| Formula | Symmetry | System | Theory | Result |
|---|---|---|---|---|
| tetragonal CaSn2Sb | #123 | under biaxial strain of -4.5% in the (001) plane | LDA | electronic DOS in a window of about ±0.2 eV centered on the Fermi energy 0.473 states/eV per atom; mean biaxial stress (tension positive) -3.908 GPa |
| CoNiSn4 | R-3m | - | RPA@r²SCAN | formation energy -0.14 eV per atom |
| Mn2Ge | P63/mmc | +0.5% biaxial strain in the (0001) plane | SevenNet-0 (machine-learned potential) | strain energy per atom 0.486 meV per atom; mean biaxial stress (tension positive) 1.194 GPa |
| trigonal SrPbTeO6 | #149 | - | r²SCAN+rVV10 | computed direct gap Eg,dir 2.467 eV |